Simulation summary

According to r2SCAN+rVV10, Cr on Cd's site in zinc-blende CdTe (space group F-43m) has a d_min(Cr–Te), q = +1 of 2.68 angstrom, a displacement of Cr from the lattice site in charge state +1 of 0.04 angstrom, a d_min(Cr–Te), q = 0 of 2.71 angstrom and a displacement of Cr from the lattice site in charge state 0 of 0.03 angstrom.